We ran r²SCAN on the L12 Al3Sc(111) / 1 atomic plane of rock-salt TiN(001) / L12 Al3Sc(111) junction (bottom electrode first and aligned with the top one, 3:10:3 matched surface cells, up to 2.3% strain, close-packed rows parallel) (remark: an idealized interface) and found that its net Bader charge per area of the lower Al3Sc is 1.5 e/nm², its net Bader charge per area of the TiN is -3.0 e/nm² and its net Bader charge per area of the upper Al3Sc is 1.5 e/nm².